DFT (PBEsol) predicts that ErZr2Ga4 (I4/mmm) has a total magnetic moment per atom of 0.37 μB per atom.
MACE-MPA-0 (machine-learned potential) gives rhombohedral In2Ir3Sc2 (R3m, no. 160) an average volume per atom of 18.8 Å³ per atom.
r2SCAN meta-GGA predicts that orthorhombic CrScO4 (Cmcm, no. 63) has a formation energy per atom of -2.64 eV/atom.
HSE06+D3 predicts that La4HF3Cl8 (Imm2) (at 1.5 GPa) has a calculated band gap of 5.49 eV.
r2SCAN+rVV10 gives tetragonal Al3CuCo3Ag (P4mm, no. 99) a total magnetic moment per atom of 0.55 μB per atom.
MACE-MPA-0 (machine-learned potential) gives rock-salt scandium nitride (Fm-3m, no. 225) (ε_biax = -0.5% in the (001) plane) an elastic strain energy of 0.793 meV per atom and a mean in-plane normal stress in the tension-positive convention of -2.237 GPa.
M06-SX gives cubic SnTa3 (Pm-3n, no. 223) a calculated band gap of 0.00 eV. In the lab, it shows a band gap of 0 eV (A15, a metal, no gap).
DFT-LDA gives CdSnZn2Te4 (I-4) (remark: doubtful: the gap is so narrow that the bands may be inverted) a CBM effective mass of 0.21 m_0.
MACE-MPA-0 (machine-learned potential) gives monoclinic AlRu3Co4 (Cm, no. 8) (remark: without LO-TO splitting) a highest Γ-point phonon frequency of 312 cm^-1.
PET-OMat-S+D3(BJ) (machine-learned potential) predicts that PbCd3SeTe3 (Pmm2) has a formation energy per atom of -0.33 eV/atom.
r2SCAN meta-GGA gives tetragonal Pd2Ta3 (I4/mmm, no. 139) (ε_biax = +3% in the (100) plane, all other strains zero) a near-Fermi-level density of states (DOS, window half-width ≈ 0.2 eV) of 0.702 states/eV per atom, an elastic strain energy of 37.16 meV per atom and a mean in-plane normal stress in the tension-positive convention of 10.95 GPa.
HSE06 hybrid DFT gives orthorhombic SnCuNiPd (Pmmm, no. 47) (+2.4% shear, axes [001] and [010]) (remark: without LO-TO splitting) a highest Γ-point phonon frequency of 224 cm^-1.
HSE06 hybrid DFT predicts that tetragonal Pb6CoLa (P4/mmm, no. 123) has a calculated band gap of 0.00 eV.
HSE06 hybrid DFT gives orthorhombic CaMgSTe (Amm2, no. 38) a calculated direct gap E_g,dir of 2.028 eV.
DFT-LDA predicts that cubic GeHfO3 (Pm-3m, no. 221) (under 12 GPa) has a CBM effective mass of 0.27 m_0.
DFT-LDA predicts that tetragonal Li2RbCsTe2 (P4mm, no. 99) has an elastic constant C33 of 31.94 GPa, an elastic constant C44 of 6.52 GPa, a Poisson's ratio ν_H in the Hill approximation of 0.289, a polycrystalline longitudinal elastic wave velocity v_l of 2.847 km/s, a transverse elastic wave velocity in the polycrystal of 1.552 km/s and a Debye temperature derived from elastic moduli of 163.8 K.